Computed values

| formula | space group | theory | result |
|---|---|---|---|
| YSc₃Mg₄ | P4/mmm, no. 123 | r2SCAN | plasma energy 3.60 eV; r.m.s. Fermi speed 3.68 ×10⁵ m/s; ρ_0 × λ 15.3 ×10⁻¹⁶ Ω m²; plasma frequency along the direction where it is lowest 3.59 eV; max. plasma freq. 3.63 eV; product of bulk resistivity and mean free path (ρ_0λ) along the optimal axis 15.2 ×10⁻¹⁶ Ω m² |
| Ir3Ga | Imm2 | r2SCAN | plasma energy 5.14 eV; r.m.s. Fermi speed 4.24 ×10⁵ m/s; ρ_0 × λ 9.23 ×10⁻¹⁶ Ω m²; plasma frequency along the direction where it is lowest 3.22 eV; max. plasma freq. 6.63 eV; product of bulk resistivity and mean free path (ρ_0λ) along the optimal axis 6.16 ×10⁻¹⁶ Ω m² |
| NbSeS | P3̄m1, no. 164 | r2SCAN+rVV10 | plasma energy 1.63 eV; r.m.s. Fermi speed 2.36 ×10⁵ m/s; ρ_0 × λ 52.0 ×10⁻¹⁶ Ω m²; plasma frequency along the direction where it is lowest 1.19 eV; max. plasma freq. 1.81 eV; product of bulk resistivity and mean free path (ρ_0λ) along the optimal axis 42.5 ×10⁻¹⁶ Ω m² |
| Cu₂AuZn₂ | P4/mbm, no. 127 | r2SCAN | plasma energy 6.76 eV; r.m.s. Fermi speed 9.67 ×10⁵ m/s; ρ_0 × λ 11.2 ×10⁻¹⁶ Ω m²; plasma frequency along the direction where it is lowest 6.57 eV; max. plasma freq. 7.12 eV; product of bulk resistivity and mean free path (ρ_0λ) along the optimal axis 9.21 ×10⁻¹⁶ Ω m² |
| Ba₂Au₃Al₄Ge | P4̄m2, no. 115 | r2SCAN | plasma energy 4.00 eV; r.m.s. Fermi speed 5.17 ×10⁵ m/s; ρ_0 × λ 17.1 ×10⁻¹⁶ Ω m²; plasma frequency along the direction where it is lowest 2.15 eV; max. plasma freq. 4.65 eV; product of bulk resistivity and mean free path (ρ_0λ) along the optimal axis 12.8 ×10⁻¹⁶ Ω m² |
| Ti8IrAl2 | Immm | r2SCAN | plasma energy 1.95 eV; r.m.s. Fermi speed 1.83 ×10⁵ m/s; ρ_0 × λ 25.6 ×10⁻¹⁶ Ω m²; plasma frequency along the direction where it is lowest 1.37 eV; max. plasma freq. 2.32 eV; product of bulk resistivity and mean free path (ρ_0λ) along the optimal axis 18.9 ×10⁻¹⁶ Ω m² |
| HfTi₄Cu | P4/mmm, no. 123 | r2SCAN | plasma energy 3.28 eV; r.m.s. Fermi speed 2.78 ×10⁵ m/s; ρ_0 × λ 13.8 ×10⁻¹⁶ Ω m²; plasma frequency along the direction where it is lowest 3.13 eV; max. plasma freq. 3.35 eV; product of bulk resistivity and mean free path (ρ_0λ) along the optimal axis 12.7 ×10⁻¹⁶ Ω m² |
| SrRhSn₃ | I4mm, no. 107 | r2SCAN | plasma energy 3.86 eV; r.m.s. Fermi speed 6.46 ×10⁵ m/s; ρ_0 × λ 22.1 ×10⁻¹⁶ Ω m²; plasma frequency along the direction where it is lowest 3.55 eV; max. plasma freq. 4.42 eV; product of bulk resistivity and mean free path (ρ_0λ) along the optimal axis 17.1 ×10⁻¹⁶ Ω m² |
| Pd₄GeP | Pnma, no. 62 | r2SCAN | plasma energy 3.49 eV; r.m.s. Fermi speed 4.96 ×10⁵ m/s; ρ_0 × λ 21.6 ×10⁻¹⁶ Ω m²; plasma frequency along the direction where it is lowest 3.15 eV; max. plasma freq. 3.84 eV; product of bulk resistivity and mean free path (ρ_0λ) along the optimal axis 17.5 ×10⁻¹⁶ Ω m² |
| Y₆PtAs₂Se₃ | C2/m, no. 12 | r2SCAN | plasma energy 2.49 eV; r.m.s. Fermi speed 3.48 ×10⁵ m/s; ρ_0 × λ 30.4 ×10⁻¹⁶ Ω m²; plasma frequency along the direction where it is lowest 1.84 eV; max. plasma freq. 2.80 eV; product of bulk resistivity and mean free path (ρ_0λ) along the optimal axis 25.8 ×10⁻¹⁶ Ω m² |
| GdTiGe | P4/nmm, no. 129 | r2SCAN | plasma energy 2.27 eV; r.m.s. Fermi speed 3.66 ×10⁵ m/s; ρ_0 × λ 36.3 ×10⁻¹⁶ Ω m²; plasma frequency along the direction where it is lowest 0.22 eV; max. plasma freq. 2.78 eV; product of bulk resistivity and mean free path (ρ_0λ) along the optimal axis 24.3 ×10⁻¹⁶ Ω m² |
| Ba2Ga3Al6 | P-62m | r2SCAN | plasma energy 3.39 eV; r.m.s. Fermi speed 5.85 ×10⁵ m/s; ρ_0 × λ 26.1 ×10⁻¹⁶ Ω m²; plasma frequency along the direction where it is lowest 3.32 eV; max. plasma freq. 3.53 eV; product of bulk resistivity and mean free path (ρ_0λ) along the optimal axis 23.4 ×10⁻¹⁶ Ω m² |
| LaRhPdIn₂ | P4/nmm, no. 129 | r2SCAN | plasma energy 3.94 eV; r.m.s. Fermi speed 4.84 ×10⁵ m/s; ρ_0 × λ 16.9 ×10⁻¹⁶ Ω m²; plasma frequency along the direction where it is lowest 3.36 eV; max. plasma freq. 4.20 eV; product of bulk resistivity and mean free path (ρ_0λ) along the optimal axis 14.5 ×10⁻¹⁶ Ω m² |
| Gd6NiTe2 | P-62m | r2SCAN+rVV10 | plasma energy 2.25 eV; r.m.s. Fermi speed 2.86 ×10⁵ m/s; ρ_0 × λ 30.8 ×10⁻¹⁶ Ω m²; plasma frequency along the direction where it is lowest 1.12 eV; max. plasma freq. 3.56 eV; product of bulk resistivity and mean free path (ρ_0λ) along the optimal axis 13.1 ×10⁻¹⁶ Ω m² |
| PdHg | P2₁3, no. 198 | r2SCAN | plasma energy 5.15 eV; r.m.s. Fermi speed 6.85 ×10⁵ m/s; ρ_0 × λ 13.4 ×10⁻¹⁶ Ω m² |
| BaCoGa6 | P4/mmm | r2SCAN | plasma energy 3.77 eV; r.m.s. Fermi speed 5.91 ×10⁵ m/s; ρ_0 × λ 22.8 ×10⁻¹⁶ Ω m²; plasma frequency along the direction where it is lowest 3.12 eV; max. plasma freq. 4.05 eV; product of bulk resistivity and mean free path (ρ_0λ) along the optimal axis 20.3 ×10⁻¹⁶ Ω m² |